First-principles data

* (1 0 1)-oriented kesterite Na2ZnSnS4 surface: DFT-r2SCAN specific surface energy 0.44 J/m^2